Computed values

Formula & Space group & Theory & Result \\
\hline
tetragonal Ge$_{4}$MgRh & No. 140 & r²SCAN & real part of the dielectric function at 633 nm 3.6; absorptive part ε$_{2}$ of the complex permittivity for 633 nm light 23 \\
V5Rh6Si & Immm & r²SCAN & shortest Rh–Si bond length 2.47 Å; shortest V–Rh bond length 2.51 Å; nearest-neighbour V–V distance 2.60 Å \\
monoclinic Ca$_{2}$Ga$_{2}$Rh & No. 12 & r²SCAN & product of resistivity and electron mean free path along the least favourable axis 54.7 ×10⁻¹⁶ Ω m² \\
MnFe2GeH & P4/mmm & r²SCAN & net spin moment 1.6 Bohr magnetons per atom \\
rhombohedral Co$_{2}$PtSi$_{4}$ & No. 166 & r²SCAN & real part of the dielectric function at 633 nm -5.0; absorptive part ε$_{2}$ of the complex permittivity for 633 nm light 15 \\
Cs2NaCrBr6 & P-3m1 & r2SCAN+U+rVV10 & largest on-site spin moment (sphere-integrated) 2.93 Bohr magnetons \\
monoclinic Ag$_{5}$AmRa$_{2}$S$_{6}$ & No. 12 & r²SCAN & computed full band gap of the gapped spin channel 1.79 eV \\
triclinic C$_{14}$H$_{14}$O$_{2}$S$_{2}$ & No. 2 & r2SCAN+rVV10 & elastic stiffness constant C$_{11}$ 17.1 GPa; elastic stiffness constant C$_{12}$ 8.1 GPa; elastic stiffness constant C$_{13}$ 12.3 GPa; elastic stiffness constant C$_{22}$ 26.3 GPa; elastic stiffness constant C$_{23}$ 10.2 GPa; elastic stiffness constant C$_{33}$ 16.9 GPa \\